Simulation summary

r²SCAN run on MgCdNi4Ga2 (Cmmm), on the lattice of MgCdPt4Ga2 finished: density of states within about 0.2 eV of the Fermi energy = 0.538 states/eV per atom
HSE run on Zr6AlSnC2 (Fm-3m), on the lattice of Ti6AlSnC2 finished: density of states within about 0.2 eV of the Fermi energy = 0.283 states/eV per atom
WC run on Sn2AgNi3Sb (Cm, #8) finished: density of states within about 0.2 eV of the Fermi energy = 0.477 states/eV per atom
LAK run on Ag4Sr2Si3 (I-4m2, #119) (remark: doubtful) finished: density of states within about 0.2 eV of the Fermi energy = 0.284 states/eV per atom